Calculated properties

Compound & Case & Theory & Remark & Surface energy γ (mean of both faces, relative to the crystal and free H2O at 0 K) [J/m²] & Energy of adsorption on the initially bare film, per H$_{2}$O (negative when energetically favoured) [eV] \\
\hline
vacuum-separated HfO$_{2}$ (010) slab containing 6 cation planes and constructed from the non-centrosymmetric orthorhombic structure (space group Pca2_1) & polar along c, each face carrying 2 H$_{2}$O per 26 Å² surface cell & r2SCAN+rVV10 & this method missed its lab check & -0.14 & -2.027 \\